Simulation summary

[r2SCAN] (101) AuAg4 surface (I4/mmm, No. 139), thickness t = 8.5 Å: surface energy σ = 1.1 J/m2
[r2SCAN] (10-10) PtCu2 surface (P-3m1, No. 164), thickness t = 6.9 Å: surface energy σ = 1.9 J/m2
[r2SCAN] (100) Hf2MoPtSi2 surface (Pmn21, No. 31), thickness t = 11.1 Å: surface energy σ = 2.5 J/m2
[r2SCAN] (11-20) Co2Cu3Al2 surface (R3m, No. 160), thickness t = 6.5 Å: surface energy σ = 1.5 J/m2
[r2SCAN+SOC] (110) MgPtPdAl surface (F-43m, No. 216), thickness t = 13.1 Å (remark: doubtful: it includes the strain energy of another functional's geometry): surface energy σ = 1.3 J/m2
[HISS] (001) Pb2CdTe3 surface (Immm, No. 71), thickness t = 13.2 Å (remark: doubtful: it includes the strain energy of another functional's geometry): surface energy σ = 0.3 J/m2
[PBEsol] (10-11) trigonal barium silicide surface, thickness t = 11.6 Å: surface energy σ = 0.6 J/m2
[WC] (110) Hf2FeIn surface (P4/mmm, No. 123), thickness t = 8.6 Å (remark: doubtful: it includes the strain energy of another functional's geometry): surface energy σ = 1.7 J/m2